With r²SCAN, we obtain for an interstitial Ag atom in beta-Si3N4 (P6_3/m) (total spin moment of 0 μB in the -1 charge state and 1 μB in the -2 charge state) (remark: one charge is never the lowest (negative U); this method missed its lab check) a (-/2-) double acceptor level above the valence band of 4.75 eV and a (-/2-) double acceptor level below the conduction band of 0.23 eV.

Calculations on an interstitial F atom in diamond cubic Si (most stable configuration of each charge state) with DD-r2SCAN yield a (+/-) transition level above the valence band of 0.77 eV, a dε(+1/-1)/dP, referenced to the VBM of -25 meV/GPa and a ∂(E_CBM − ε(+1/-1))/∂P of 8 meV/GPa.

With RPBE//r2SCAN+rVV10, we obtain for the reaction OH(surface) + HCl(g) → Cl(surface) + H2O(g) on hydroxylated rutile SnO2(110), with 4.7 terminal OH and 4.7 bridging OH per nm², after replacing 4.7 OH per nm² by Cl (surface unit cell of 1.29 nm²) (remark: not checked against measurements; sensitive to the slab's thickness) a mean energy change of the reaction on going from zero to this coverage of -0.19 eV and an average reaction energy from 2.3 per nm² to this coverage of -0.12 eV.

Calculations on a substitutional Co impurity at the Zr site in monoclinic ZrO2 with r²SCAN yield a Co site-projected magnetic moment inside the PAW augmentation sphere, defect charge +2 of 0.81 Bohr magnetons, a Co site-projected magnetic moment inside the PAW augmentation sphere, defect charge +1 of 1.28 Bohr magnetons, a Co site-projected magnetic moment inside the PAW augmentation sphere, defect charge -1 of 3.02 Bohr magnetons, a Co site-projected magnetic moment inside the PAW augmentation sphere, defect charge -2 of 2.69 Bohr magnetons and a Co site-projected magnetic moment inside the PAW augmentation sphere, defect charge -3 of 2.06 Bohr magnetons.

With r²SCAN, we obtain for an O atom (bonded to 1 In, 1 Ga and 1 Zn; 3.74 Å from the defect) at interstitial H (charge -1; as a hydroxyl; nearest metals Zn at 2.4 Å, Zn at 2.4 Å, Zn at 2.5 Å, Zn at 2.5 Å and Ga at 2.6 Å) in amorphous InGaZnO4 of low density (4.75 g/cm³) (remark: not checked against measurements; a learned potential made the glass; it may ionize in a larger cell; metals trap two of the electrons, and in HSE06 such forms are almost never as stable as charge +1; without the cell's charged background, about 0.2 eV higher per unit of positive charge; with the core hole its sign may differ) an initial-state ΔBE(O 1s) vs. the O mean in the defect-free film of 0.01 eV and an O 1s BE shift (initial state only, same atom, defective minus pristine) of 0.03 eV.

Calculations on Sn in place of one Al atom in the top plane of the Al/Co-terminated CoAl(110) surface with r2SCAN+rVV10 on rescaled rev-vdW-DF2 geometries (remark: the same calculation in rev-vdW-DF2 missed its lab check on pure metals; the slab may have a lower magnetic state; run without spin, though it may be magnetic) yield a Sn-for-Al substitution energy vs. α-Sn(s) and Al(s) of -0.07 eV and an E_seg (vs. equivalent site 4.1 Å deep, negative when this site is preferred) of -2.19 eV.

With r²SCAN, we obtain for the recoil ejection of Ge from the surface of bare Si0.5Ge0.5(100), with buckled dimers (p(2×2)) (kick along the outward normal to the Ge atom, which has 2 Ge-Ge and 1 Ge-Si bonds to the surface and is outermost, 1.22 nm² cell at 0 K) a mean length of its Ge-Ge bonds to the surface (before the kick) of 2.54 Å and an initial length of the Ge–Si bond to the surface of 2.46 Å.

With a collision-limit estimate on PBE0-D3(BJ), we obtain for the gas-phase reaction ZrF4(NH3) → ZrF4 + NH3 (remark: not checked against measurements) a log10 of the upper limit to the high-pressure-limit rate constant (s⁻¹) at 200 °C of 6.8, a log10 of the upper limit to the high-pressure-limit rate constant (s⁻¹) at 300 °C of 8.5 and a log10 of the upper limit to the high-pressure-limit rate constant (s⁻¹) at 400 °C of 9.7.

Calculations on the electron-induced heterolysis RuF(NH2) → RuF⁺ + NH2⁻ in the gas phase with B2GP-PLYP-D3(BJ)//ωB97X-D3(BJ) (remark: not checked against measurements) yield a minimum energy thermochemically required for the reaction at 0 K of 10.93 eV.

With r2SCAN+rVV10//rev-vdW-DF2, we obtain for the splitting of surface-bound NH into adsorbed hydrogen and nitrogen atoms on Ni/Si-terminated NiSi(111) (remark: the same calculation in rev-vdW-DF2 missed its lab check) an E_a from the adsorbed reactant of 1.58 eV.

Calculations on the Ru(CH3C(CH)C(CH2)CH3) adspecies on (0001)-oriented Ru with rev-vdW-DF2 yield a shortest bond from adsorbate Ru to surface Ru of 2.31 Å, a minimum adsorbate–surface C–Ru distance of 2.05 Å, a minimum adsorbate–surface H–Ru distance of 1.91 Å, an internal C-H bond length of the adsorbate of 1.18 Å, a largest C-C bond length inside the adsorbate of 1.52 Å and a longest Ru–C bond in the adsorbed species of 2.23 Å.

With RPBE//r2SCAN+rVV10, we obtain for the reaction SiMe3Cl → SiMe3* + Cl* (SiMe3Cl = chlorotrimethylsilane) on Mo (110), bare (1.12 nm² surface unit cell) (remark: r2SCAN+rVV10 missed its lab check on barriers) a ΔE‡ (from the adsorbed state) of 0.66 eV and an E_TS relative to the separated reactants of 0.86 eV.

With ωB97M-V//ωB97X-D3(BJ), we obtain for gaseous Ge(hfac) (name: (hexafluoroacetylacetonato)germanium) (remark: not checked against measurements) an adiabatic ionization potential of 7.07 eV.

With HSE06-D3(BJ) on r2SCAN+rVV10 geometries, we obtain for a bilayer of α-In2Se3 (fourfold side down) midway between AbBcA BcCaB and AbBcA CaAbC stacking (sites lettered from the bottom, anions in capitals) (remark: not checked against measurements; a layer's own planes slip at some shifts, so it may keep its form only by symmetry) a change in electrostatic potential from the bottom vacuum to the top vacuum of -2771.4 mV.

Calculations on polar orthorhombic (Pca21) HfO2 with Nd on 6.25% of the cation sites and compensating vacancies on 1.56% of the O sites (mechanically free, single SQS configuration Hf30Nd2O63, uniform polarization flip, spacer layers turn polar and polar layers turn into spacers) with r²SCAN (remark: the same calculation in r2SCAN+rVV10 missed its lab check; another path to the same state is lower; real films switch at far lower fields) yield an intrinsic E_c from the steepest slope of the path (forward) of 12.4 MV/cm and a theoretical intrinsic coercivity from the steepest slope of the polarization-reversal path, backward of 9.7 MV/cm.

Calculations on regular O site near the interface between amorphous InGaZn4O7 and amorphous HfO2 on top of it (0.2 Å into the amorphous HfO2 from interface 1, total charge +1, reaction: O-H → H on another O, sought towards the channel's middle) with HSE06 + transition-state theory with a kT/h prefactor (remark: one path at one site in one model; not checked against measurements) yield a log10 of the forward rate constant (s⁻¹) from the ZPE-corrected barrier at 125 °C of 9.0, a log10 of the forward rate constant (s⁻¹) from the ZPE-corrected barrier at 400 °C of 10.8, a log10 of the backward rate constant in s⁻¹, including ZPE correction, at 125 °C of 10.1 and a log10 of the backward rate constant in s⁻¹, including ZPE correction, at 400 °C of 11.5.

With rev-vdW-DF2, we obtain for CH3CCH2 adsorbed on Co(0001) (remark: this method missed its lab check; some starts fell apart, so it may be short-lived) an E_f (vs. CH4(g), H2(g)) of 2.30 eV.

With r²SCAN, we obtain for the asymmetric 48.9° grain boundary (1 -4 0)/(-10 -2 7) (Σ51) in L12 Zr3Al (remark: may depend on the cell's size) a largest Voronoi-vertex distance to the nearest nucleus of 2.42 Å.

Calculations on the gas-phase reaction Sc(Me-amd)3 → Sc(CH3NC(CH2)NCH3)(Me-amd) + HMe-amd (HMe-amd: N,N'-dimethylacetamidine, Me-amd: N,N'-dimethylacetamidinate) with r2SCAN-D4//PBE0-D3(BJ) (remark: the same calculation in ωB97M-V missed its lab check on main-group barriers; the saddle lies below the separated products) yield a ΔH‡ at 298 K for one step of 152.7 kJ mol⁻¹.

Calculations on H⁺ release by C5H6N⁺ in water to form its conjugate base C5H5N (ligand, in any protonation state: pyridine) with ωB97M-V/SMD//B3LYP-D4 with 12 explicit outer waters plus a DLPNO-CCSD(T) correction found without them (remark: the method's mean absolute error on like measurements is 1.0 log units) yield an acidity constant pK_a at 25 °C of 4.8.

Calculations on AlHMe2 adsorbed on α-cristobalite SiO2(101) with 2.4 OSiMe3 and 2.4 OH per nm² (not dissociated, surface concentration 0.61E14 cm-2) with ωB97M-V//r2SCAN+rVV10 (remark: not checked against measurements; distant slab atoms move, so it may depend on the cell's size; one of several forms of this termination; counts from the monomer, though the vapour can be largely dimers) yield an adsorbate binding energy E_b (more negative = stronger binding) of -1.18 eV.

With ωB97M-V//ωB97X-D3(BJ), we obtain for the gas-phase ligand exchange Ir(CH2CHCHCH2)Cp + AlH3 → IrH(CH2CHCHCH2) + AlH2Cp an Eckart κ(T) for the highest transition state at T = 100 °C of 1, an Eckart κ(T) for the highest transition state at T = 200 °C of 1, an Eckart κ(T) for the highest transition state at T = 300 °C of 1 and an Eckart κ(T) for the highest transition state at T = 400 °C of 1.

Calculations on the band of the bend of CH bonded to three C (the higher in wavenumber of 2 such; 24 modes per cell) on diamond(100)-(2×1), with one H on each dimer atom (1.0 nm² supercell) with r2SCAN+rVV10 yield a min. harmonic freq. in the band of 1206 cm^-1 and a max. harmonic freq. in the band of 1294 cm^-1.

With PBEsol (partly with r2SCAN force constants) + T-matrix and Boltzmann transport, we obtain for a substitutional Li impurity at the Si site in 4H-SiC (4H phase, k-type Si position, uncharged, 3 unpaired e⁻, defect conc. 1E20/cm3) (remark: the same calculation in r2SCAN missed its lab check; leaves out scattering by the defect's spin or reorientation; the change in the bonds probably reaches beyond the atoms calculated; from a small supercell, whose images affect the defect strongly) an average phonon-defect scattering rate at 2 THz due to force-constant changes only of 0.79 ns⁻¹, an average phonon-defect scattering rate at 3 THz due to force-constant changes only of 5.2 ns⁻¹, an average phonon-defect scattering rate at 4 THz due to force-constant changes only of 90 ns⁻¹, an average phonon-defect scattering rate at 6 THz due to force-constant changes only of 78 ns⁻¹, an average phonon-defect scattering rate at 8 THz due to force-constant changes only of 150 ns⁻¹ and an average phonon-defect scattering rate at 12 THz due to force-constant changes only of 140 ns⁻¹.